Q: What does DFT-r2SCAN give for NaCuVF6 [Pc]?
A: The E_f is -2.75 eV/atom.

Task: estimate the DFT-r2SCAN result for ordered NiTe0.25S1.75 [R3].
Answer: E_f -0.34 eV/atom

Q: What does r2SCANh give for ordered Hg0.5Cd0.5O [R-3m]?
A: The E_f is -0.83 eV/atom.

Task: estimate the r2SCAN+U result for VCoK2O5 [P21].
Answer: E_f -1.99 eV/atom

Task: estimate the r2SCAN+U result for NiAgCl4 [P2/m].
Answer: E_f -0.74 eV/atom

Q: What does r2SCANh give for TaLuO4 [Pnc2]?
A: The E_f is -3.51 eV/atom.

Task: estimate the r2SCAN+rVV10 result for MoRb2Br6 [I4/mmm].
Answer: E_f -1.33 eV/atom

Q: What does DFT-r2SCAN give for ScMn6GaGe5 [P-6m2]?
A: The E_f is -0.28 eV/atom.

Q: What does DFT-PBE give for WLiCsO4 [I-4]?
A: The E_f is -2.29 eV/atom.

Task: estimate the DFT-PBE result for VNaCl3 [Cmcm].
Answer: E_f -1.40 eV/atom

Q: What does r2SCAN+U give for CoZrAs2O6 [I-42d]?
A: The E_f is -2.04 eV/atom.

Task: estimate the DFT-r2SCAN result for BaW3O9 [P6/mmm].
Answer: E_f -2.44 eV/atom